DFT results

| crystal | symmetry | system | method | remark | result |
|---|---|---|---|---|---|
| MgCu | Pm-3m, No. 221 | (110) face | PET-MAD (on structures that it relaxed, not DFT) | - | dissociative adsorption barrier of gas-phase NH<sub>3</sub> (MLIP, on MLIP-relaxed structures) 0.55 eV; MLIP activation barrier E<sub>a</sub> for dissociation of adsorbed NH<sub>3</sub> at MLIP-optimized geometries 1.29 eV |
| NdMgSnSb | P4/nmm | (102) surface | PET-MAD, on structures that it relaxed and DFT didn't | on (102), with the saddle 0.47 eV below the gas | dissociative adsorption barrier of gas-phase NH<sub>3</sub> (MLIP, on MLIP-relaxed structures) 0.00 eV |
| Y<sub>2</sub>CoGe<sub>2</sub> | C2/m, No. 12 | (001) face | PET-MAD (on structures that it relaxed, not DFT) | - | dissociative adsorption barrier of gas-phase NH<sub>3</sub> (MLIP, on MLIP-relaxed structures) 0.00 eV; MLIP activation barrier E<sub>a</sub> for dissociation of adsorbed NH<sub>3</sub> at MLIP-optimized geometries 0.86 eV |
| CaZn<sub>2</sub> | Imma, No. 74 | (011) face | PET-MAD (on structures that it relaxed, not DFT) | - | dissociative adsorption barrier of gas-phase NH<sub>3</sub> (MLIP, on MLIP-relaxed structures) 0.31 eV; MLIP activation barrier E<sub>a</sub> for dissociation of adsorbed NH<sub>3</sub> at MLIP-optimized geometries 1.12 eV |
| YNiGa<sub>2</sub> | Cmcm, No. 63 | (010) face | PET-MAD (on structures that it relaxed, not DFT) | - | dissociative adsorption barrier of gas-phase NH<sub>3</sub> (MLIP, on MLIP-relaxed structures) 0.00 eV; MLIP activation barrier E<sub>a</sub> for dissociation of adsorbed NH<sub>3</sub> at MLIP-optimized geometries 0.93 eV |